Computed values

Task: estimate the PBEsol + Landauer transport result for C at the (10-11)[1-210] symmetric tilt boundary in hexagonal close-packed Ru (interstitial segregant, 7.6 atoms/nm² of boundary) (remark: the same calculation in r2SCAN missed its lab check on pure metals' clean boundaries; the solute changed the boundary's structure; may not be converged).
Answer: increase in resistance-area product over the clean boundary 0.397 fΩ m², RA product 0.680 fΩ m², average electron reflection coefficient 52.3 % and G/A (Landauer) 0.7696 ×10¹⁵ S/m²

Q: What does LAK + Landauer transport give for Ag substituting for Co at the Σ11 (113)[1-10] symmetric tilt grain boundary in fluorite CoSi2 (2.13 solute atoms per nm²) (remark: the same calculation in r2SCAN missed its lab check on pure metals' clean boundaries; may not be converged)?
A: The increase in resistance-area product over the clean boundary is 0.5 fΩ m², the RA product is 2.56 fΩ m², the average electron reflection coefficient is 67.1 % and the G/A (Landauer) is 0.2620 ×10¹⁵ S/m².

Q: What does LDA + Landauer transport give for the Ti-doped Σ13 (510)[001] symmetric tilt GB in fcc Cu (substituted for Cu, areal solute concentration 1.02 atoms/nm²) (remark: the same calculation in r2SCAN missed its lab check on pure metals' clean boundaries; what a magnetic solute adds depends strongly on the functional; the functionals differ on the solute's moment; may not be converged; its magnetic state is unsure)?
A: The increase in resistance-area product over the clean boundary is 0.137 fΩ m², the RA product is 0.246 fΩ m², the average electron reflection coefficient is 21.8 % and the G/A (Landauer) is 0.8863 ×10¹⁵ S/m².

Q: What does LAK + Landauer transport give for interstitial oxygen impurity in an asymmetric Σ75 coincidence boundary of fcc rhodium, (3 -4 0)/(2 -11 10), 52.2° (MLFF-screened site, rank 1 out of 164 counting from the most stable, areal solute concentration 0.92 atoms/nm²) (remark: the same calculation in r2SCAN missed its lab check on pure metals' clean boundaries)?
A: The increase in resistance-area product over the clean boundary is 0.015 fΩ m², the RA product is 0.418 fΩ m², the mean electron reflectance with the (3 -4 0) grain as the incident side is 49.7 %, the mean electron reflectance with the (2 -11 10) grain as the incident side is 49.2 % and the G/A (Landauer) is 1.184 ×10¹⁵ S/m².

Q: What does PBEsol + Landauer transport give for Mg substituting for Si at the (011) twin boundary in C54 TiSi2 (0.88 solute atoms per nm², with a the shortest axis and c the longest) (remark: the same calculation in r2SCAN missed its lab check on pure metals' clean boundaries; the solute hardly binds there; the solute's site lies off the boundary plane; may not be converged)?
A: The increase in resistance-area product over the clean boundary is 0.147 fΩ m², the RA product is 0.930 fΩ m², the average electron reflection coefficient is 36.2 % and the G/A (Landauer) is 0.3897 ×10¹⁵ S/m².

Task: estimate the LAK + Landauer transport result for Al at the Σ19 (116)[1-10] symmetric tilt grain boundary in bcc Mo (substituting for Mo, 3.27 solute atoms per nm²) (remark: the same calculation in r2SCAN missed its lab check on pure metals' clean boundaries; may not be converged).
Answer: increase in resistance-area product over the clean boundary 0.047 fΩ m², RA product 0.944 fΩ m², average electron reflection coefficient 53.0 % and G/A (Landauer) 0.5618 ×10¹⁵ S/m²

Task: estimate the PBEsol + Landauer transport result for Sn at the Σ5 [001] symmetric tilt grain boundary with (210) boundary plane in fcc Ir (substituted for Ir, areal solute concentration 3.03 atoms/nm²) (remark: the same calculation in r2SCAN missed its lab check on pure metals' clean boundaries; may not be converged).
Answer: increase in resistance-area product over the clean boundary 0.169 fΩ m², RA product 0.617 fΩ m², average electron reflection coefficient 56.0 % and G/A (Landauer) 0.9079 ×10¹⁵ S/m²

Q: What does LAK + Landauer transport give for substitutional Cu on the Si site at the (112)[1-10] symmetric tilt grain boundary of C11b MoSi₂ (number of solute atoms per unit GB area = 2.44 nm⁻²) (remark: the same calculation in r2SCAN missed its lab check on pure metals' clean boundaries; may not be converged; sensitive to the cell, as the crystal has few channels)?
A: The increase in resistance-area product over the clean boundary is 11.4 fΩ m², the RA product is 27.7 fΩ m², the average electron reflection coefficient is 76.3 % and the G/A (Landauer) is 0.02752 ×10¹⁵ S/m².

Task: estimate the PBEsol + Landauer transport result for Zn substituting for Al at the Σ5 (310)[001] symmetric tilt grain boundary in CsCl-type RuAl (1.18 solute atoms per nm²) (remark: the same calculation in r2SCAN missed its lab check on pure metals' clean boundaries; may not be converged).
Answer: increase in resistance-area product over the clean boundary 0.030 fΩ m², RA product 2.28 fΩ m², average electron reflection coefficient 74.9 % and G/A (Landauer) 0.3290 ×10¹⁵ S/m²

Q: What does LAK + Landauer transport give for Al substituting for Cu at the (112)[1-10] symmetric tilt grain boundary in θ-CuAl₂ (number of solute atoms per unit GB area = 1.21 nm⁻²) (remark: the same calculation in r2SCAN missed its lab check on pure metals' clean boundaries; may include another fault beside the boundary; a lower structure may exist; may not be converged)?
A: The increase in resistance-area product over the clean boundary is 0.021 fΩ m², the RA product is 0.634 fΩ m², the average electron reflection coefficient is 38.2 % and the G/A (Landauer) is 0.6024 ×10¹⁵ S/m².

Q: What does PBEsol + Landauer transport give for the CsCl-type NiAl Σ3 (112)[1-10] symmetric tilt boundary with Si replacing Al (number of solute atoms per unit GB area = 2.49 nm⁻²) (remark: the same calculation in r2SCAN missed its lab check on pure metals' clean boundaries; may not be converged)?
A: The increase in resistance-area product over the clean boundary is 0.040 fΩ m², the RA product is 0.321 fΩ m², the average electron reflection coefficient is 25.2 % and the G/A (Landauer) is 0.7853 ×10¹⁵ S/m².

Task: estimate the PBEsol + Landauer transport result for Ag substituting for Sc at the Σ5 (210)[001] symmetric tilt grain boundary in L12 Al3Sc (0.89 solute atoms per nm²) (remark: the same calculation in r2SCAN missed its lab check on pure metals' clean boundaries; may not be converged).
Answer: increase in resistance-area product over the clean boundary 0.22 fΩ m², RA product 1.70 fΩ m², average electron reflection coefficient 49.6 % and G/A (Landauer) 0.2919 ×10¹⁵ S/m²

Task: estimate the PBEsol + Landauer transport result for (101)-twinned MnP-type NiSi with Si replaced by Ni at the twin boundary (number of solute atoms per unit GB area = 1.98 nm⁻²) (remark: the same calculation in r2SCAN missed its lab check on pure metals' clean boundaries; a lower structure may exist; may not be converged).
Answer: increase in resistance-area product over the clean boundary 1.04 fΩ m², RA product 2.65 fΩ m², average electron reflection coefficient 62.6 % and G/A (Landauer) 0.2362 ×10¹⁵ S/m²